Simulation summary

formula & space group & case & method & E$_{surf}$ [J m-2] \\
\hline
PbCl2-type BaI$_{2}$ & - & (001) slab, 21.7 Å thick & DFT (PBE) & 0.10 \\
TiNiGe$_{2}$ & No. 31 & (100) slab, 7.7 Å thick & PET-OMat-S (machine-learned potential) & 1.09 \\